First-principles data

Mo2RuAl5 (P4/mmm), Fe substituting for Ru, 1 in 4 / PBEsol (remark: doubtful) / net spin moment of the cell 1.416 μB
CdO (No. 225) / LDA / formation energy -1.49 eV/atom; vs lab value: formation enthalpy = -1.34 eV/atom (monteponite, 298 K)
Mn₃Se₄Te₂ (No. 156), neutral Mn vacancy (V(Mn)) (site 2 of 3), supercell size: 36 atoms / rVV10 / mean outward shift of the defect site's first shell of neighbours 0.011 Å / largest shift of a host atom 0.206 Å
(010)-oriented Ge₃SSeTe surface (No. 8), 4.0 Å thick / PBEsol / mean distance to the nearest neighbour 2.532 Å / distance between the film's outermost nuclei 2.294 Å / shortest distance between two atoms 2.412 Å
Ba₄Ca₃Mg (No. 123) / HISS / density of states within about 0.4 eV of the Fermi level 1.102 states/eV per atom
tolovkite (IrSbS) (No. 198) / TASK / computed band gap 1.93 eV
Mg₂Ag₃In (No. 65), neutral interstitial C (Cᵢ), supercell size: 36 atoms / LDA / density of states within about 0.4 eV of the Fermi level 0.272 states/eV per atom
Y2AgZn4Al3 (P-4m2), neutral Zn vacancy (site 3 of 3), 30-atom cell, from the pure elements / r²SCAN (remark: doubtful) / formation energy 1.09 eV
InGaF6 (R-3), (11-20) surface, 10.3 Å film / HSE06 / ionization energy 11.46 eV
Ba₂Mg₄Sn₃Ge (No. 21), Ag substitutional on Mg (Ag(Mg)) (site 3 of 3), substituted fraction x = 1/12 / vdW-DF2 (remark: doubtful: it includes the strain energy of another functional's geometry) / substitution energy 0.62 eV
InGa₆Sb₇ (No. 1) / HSE06 / computed widest gap near the Fermi level 0.718 eV / computed gap between filled and empty levels 0.718 eV
(100)-oriented CoPt₈ surface (No. 139), 4.1 Å thick / HSE06 / net magnetic moment 0.81 μB/atom
Na5LiBi2O8 (Cmmm) / r²SCAN / median energy of the optical transitions 5.655 eV
Ta3AsP2 (P-6m2), (11-20) surface, 9.9 Å film / HISS / computed band gap 0.00 eV
cubic TiAl₃, In substitutional on Al (In(Al)), substituted fraction x = 1/24 / r²SCAN / substitution energy 0.81 eV
MgCd₂Te₃ (No. 9), Ga substitutional on Cd (Ga(Cd)) (site 2 of 2), substituted fraction x = 1/12 / HSE06 / computed widest gap near the Fermi level 1.595 eV / computed gap between filled and empty levels 0.000 eV